Simulation summary

r2SCAN with half a core hole run on amorphous In-Ga oxide (In:Ga = 1:1), O atom (of a hydroxyl; neighbours Ga at 1.93 Å (which has 5 O), In at 2.12 Å (5 O); H at 0.993 Å; 0.99 Å from the defect) at interstitial H (charge +1; as a hydroxyl; nearest metals Ga at 2.4 Å, In at 2.6 Å, In at 2.6 Å, In at 2.9 Å and In at 3.2 Å), 1 eV broadening, energy scale calibrated to ZnO's measured peak (remark: not checked against measurements; a learned potential made the glass) finished: peak cross-section of the O K-edge absorption (1st of 2 peaks) = 1.69 Mb, peak cross-section of the O K-edge absorption (2nd of 2 peaks) = 0.49 Mb
DFT-LDA run on bilayer of α-In2Se3-type Ga2Se3 (fourfold side up) on α-In2Se3-type Ga2Se3 (fourfold side down) sliding from AbBcA BcAaB to AbBcA CaBbC stacking, sites lettered from the bottom, anions in capitals (remark: not checked against measurements) finished: lattice constant (fixed at the lone layer's) = 3.736 Å, peak interlayer shear stress (out of AbBcA BcAaB stacking) = 462 MPa
transition-state theory on r2SCAN+rVV10 run on clean tungsten (110) surface, (cyclopentadienyl)tris(dimethylamido)hafnium adsorbed on a full inhibitor layer of methanethiol (bound by MeSH → CH3S* + ½ H2; 8.1 per nm²), 1.48 nm² cell (remark: not checked against measurements; with estimated vibrations) finished: Arrhenius activation energy of molecular desorption (250 °C) = 0.63 eV, log10 of the prefactor of molecular desorption in s⁻¹ (250 °C) = 19.1, log10 of the rate constant of molecular desorption in s⁻¹ (150 °C) = 11.5, log10 of the rate constant of molecular desorption in s⁻¹ (250 °C) = 13.0
HSE06 on r2SCAN geometries run on amorphous InGaZnO4 of low density (5.24 g/cm³), In atom (bonded to 5 O at 2.05 to 2.30 Å), defect-free, quenched sample 3 (remark: such values missed their lab check, which had only other elements; a learned potential made the glass) finished: quadrupole coupling C_Q of ¹¹⁵In = -111 MHz